Measurements on Co2TiSn (Fm-3m) find a density of 8.49 g/cm³ (AlCu2Mn type, X-ray density).
Task: estimate the DFT (r2SCAN) result for Heusler Co₂TiSn (space group #225).
Answer: crystal density 8.50 g cm⁻³, E_hull (compound itself excluded from the hull) -68 meV per atom, E_coh 4.72 eV per atom and Fermi-level density of states 0.21 per eV per atom

Task: estimate the DFT (r2SCAN) result for TmHg5 (space group Cmmm).
Answer: crystal density 13.93 g cm⁻³, E_hull (compound itself excluded from the hull) 19 meV per atom and Fermi-level density of states 0.39 per eV per atom

Task: estimate the r2SCAN+rVV10 result for rhombohedral Li₃Tb₅Te₈ (lithium terbium telluride) (space group #166).
Answer: crystal density 6.69 g cm⁻³, E_hull (compound itself excluded from the hull) -5 meV per atom and Fermi-level density of states 0.25 per eV per atom

Task: estimate the DFT (r2SCAN) result for orthorhombic Mg-Ag-Tl compound Mg₆Ag₅Tl (space group #65).
Answer: crystal density 6.54 g cm⁻³, E_hull (compound itself excluded from the hull) 14 meV per atom, E_coh 2.40 eV per atom and Fermi-level density of states 0.26 per eV per atom

Task: estimate the DFT (r2SCAN) result for tetragonal Ti-Ta-In compound Ti₂Ta₂In (space group #139).
Answer: crystal density 10.44 g cm⁻³, E_hull (compound itself excluded from the hull) -2 meV per atom, E_coh 5.69 eV per atom and Fermi-level density of states 0.91 per eV per atom

Task: estimate the r2SCAN+rVV10 result for NaCl-type YTe (without spin polarization).
Answer: crystal density 6.20 g cm⁻³, E_coh 4.95 eV per atom and Fermi-level density of states 0.564 per eV per atom

Q: What does DFT (r2SCAN) give for Ru3Si7 (space group Im-3m)?
A: The crystal density is 5.66 g cm⁻³, the E_hull (compound itself excluded from the hull) is 183 meV per atom, the E_coh is 5.48 eV per atom and the Fermi-level density of states is 0.34 per eV per atom.

Task: estimate the r2SCAN+rVV10 result for monoclinic ordered Hg₀.₅Cd₀.₅Te₀.₂₅Se₀.₇₅ (space group #5).
Answer: crystal density 6.83 g cm⁻³, E_hull (compound itself excluded from the hull) 35 meV per atom and E_coh 2.28 eV per atom

As measured, Sr2PrSbO6 (tetragonal) has a density of 6.02 g/cm³.
Task: estimate the hybrid DFT (HSE06) result for monoclinic Sr₂PrSbO₆ (space group #14).
Answer: crystal density 5.96 g cm⁻³ and E_hull (compound itself excluded from the hull) -15 meV per atom

Q: What does DFT (r2SCAN) give for hexagonal Ba-Zn-Ga-Pb compound Ba₅Zn₃Ga₂Pb (space group #187)?
A: The crystal density is 5.85 g cm⁻³, the E_hull (compound itself excluded from the hull) is 1 meV per atom, the E_coh is 2.57 eV per atom and the Fermi-level density of states is 0.41 per eV per atom.

Task: estimate the r2SCAN+rVV10 result for orthorhombic Ba-Mg-Pd compound BaMg₅Pd₂ (space group #71).
Answer: crystal density 4.15 g cm⁻³, E_hull (compound itself excluded from the hull) 14 meV per atom, E_coh 2.92 eV per atom and Fermi-level density of states 0.54 per eV per atom

Q: What does DFT (r2SCAN) give for tetragonal ordered Hg₀.₅Zn₀.₅SiP₂ (space group #82)?
A: The crystal density is 4.63 g cm⁻³, the E_hull (compound itself excluded from the hull) is 7 meV per atom and the E_coh is 3.36 eV per atom.

Task: estimate the r2SCAN+rVV10 result for monoclinic Li₂BeSiS₄ (space group #7).
Answer: crystal density 2.10 g cm⁻³, E_hull (compound itself excluded from the hull) -11 meV per atom and E_coh 4.26 eV per atom

Task: estimate the DFT (r2SCAN) result for monoclinic SiAsN₃ (space group #4).
Answer: crystal density 3.89 g cm⁻³, E_hull (compound itself excluded from the hull) 373 meV per atom and E_coh 4.61 eV per atom

Q: What does DFT (r2SCAN) give for Ga2TiO5 (space group Cmcm)?
A: The crystal density is 5.00 g cm⁻³, the E_hull (compound itself excluded from the hull) is 43 meV per atom and the E_coh is 5.58 eV per atom.

Task: estimate the DFT (r2SCAN) result for tetragonal CaPd₅Si (calcium palladium silicide) (space group #123).
Answer: crystal density 8.73 g cm⁻³, E_hull (compound itself excluded from the hull) 49 meV per atom, E_coh 4.53 eV per atom and Fermi-level density of states 0.23 per eV per atom

Q: What does DFT (r2SCAN) give for trigonal Ni-Rh-Zn compound NiRh₂Zn₃ (space group #164)?
A: The crystal density is 9.98 g cm⁻³, the E_hull (compound itself excluded from the hull) is 0 meV per atom, the E_coh is 3.72 eV per atom and the Fermi-level density of states is 0.40 per eV per atom.

Q: What does DFT (r2SCAN) give for tetragonal Li₃Sc₅O₈ (lithium scandium oxide) (space group #115)?
A: The crystal density is 3.82 g cm⁻³, the E_hull (compound itself excluded from the hull) is 28 meV per atom, the E_coh is 6.19 eV per atom and the Fermi-level density of states is 0.16 per eV per atom.

Q: What does r2SCAN+rVV10 give for Cu3GaTe4 (space group Pmn21)?
A: The crystal density is 6.23 g cm⁻³, the E_hull (compound itself excluded from the hull) is 16 meV per atom, the E_coh is 3.34 eV per atom and the Fermi-level density of states is 0.55 per eV per atom.

Q: What does DFT (r2SCAN) give for HfZrN2 (space group P4/mmm)?
A: The crystal density is 10.47 g cm⁻³, the E_hull (compound itself excluded from the hull) is 63 meV per atom, the E_coh is 7.34 eV per atom and the Fermi-level density of states is 0.31 per eV per atom.

As measured, MnMoO4 (C2/m) has a density of 4.05 g/cm³ (monoclinic, 298 K).
Q: What does DFT (r2SCAN) give for α-MnMoO4 (space group C2/m)?
A: The crystal density is 4.21 g cm⁻³, the E_hull (compound itself excluded from the hull) is 23 meV per atom and the E_coh is 5.51 eV per atom.

Q: What does DFT (r2SCAN) give for tetragonal Ca₅Ni₂P (calcium nickel phosphide) (space group #140)?
A: The crystal density is 2.96 g cm⁻³, the E_coh is 3.29 eV per atom and the Fermi-level density of states is 0.328 per eV per atom.

Task: estimate the DFT (r2SCAN) result for Ti2VMo2 (space group R-3m).
Answer: crystal density 7.29 g cm⁻³, E_hull (compound itself excluded from the hull) 40 meV per atom, E_coh 5.11 eV per atom and Fermi-level density of states 1.10 per eV per atom

Task: estimate the r2SCAN+rVV10 result for tetragonal CdMnAl₄Se₈ (cadmium manganese aluminum selenide) (space group #81).
Answer: crystal density 4.28 g cm⁻³, E_hull (compound itself excluded from the hull) 0 meV per atom and E_coh 3.93 eV per atom

Q: What does DFT (r2SCAN) give for cubic CoSnSi (cobalt tin silicide) (space group #216)?
A: The crystal density is 7.16 g cm⁻³, the E_hull (compound itself excluded from the hull) is 334 meV per atom, the E_coh is 4.20 eV per atom and the Fermi-level density of states is 0.41 per eV per atom.

Task: estimate the DFT (r2SCAN) result for monoclinic Sr₂InNbO₆ (strontium indium niobium oxide) (space group #14).
Answer: crystal density 5.92 g cm⁻³, E_hull (compound itself excluded from the hull) -33 meV per atom and E_coh 5.85 eV per atom

Q: What does DFT (r2SCAN) give for monoclinic LaSiTe₃ (space group #14)?
A: The crystal density is 5.56 g cm⁻³, the E_hull (compound itself excluded from the hull) is -3 meV per atom and the E_coh is 4.10 eV per atom.

Q: What does DFT (r2SCAN) give for tetragonal Li-Pa-Pd compound LiPaPd₆ (space group #123)?
A: The crystal density is 11.39 g cm⁻³, the E_hull (compound itself excluded from the hull) is -58 meV per atom, the E_coh is 4.71 eV per atom and the Fermi-level density of states is 0.31 per eV per atom.

Q: What does r2SCAN+rVV10 give for NbIBr2Cl (space group C2/m)?
A: The crystal density is 4.59 g cm⁻³, the E_hull (compound itself excluded from the hull) is 22 meV per atom and the E_coh is 3.54 eV per atom.

Task: estimate the DFT (r2SCAN) result for HfZr2N (space group C2221).
Answer: crystal density 8.65 g cm⁻³, E_hull (compound itself excluded from the hull) 1 meV per atom, E_coh 6.69 eV per atom and Fermi-level density of states 0.34 per eV per atom

Task: estimate the DFT (r2SCAN) result for rhombohedral Y₈ThN₆ (yttrium thorium nitride) (space group #148).
Answer: crystal density 6.03 g cm⁻³, E_hull (compound itself excluded from the hull) 77 meV per atom, E_coh 6.00 eV per atom and Fermi-level density of states 0.34 per eV per atom

Q: What does rev-vdW-DF2 give for orthorhombic YTe₃ (yttrium telluride) (space group #63)?
A: The crystal density is 6.54 g cm⁻³, the E_hull (compound itself excluded from the hull) is -21 meV per atom and the Fermi-level density of states is 0.24 per eV per atom.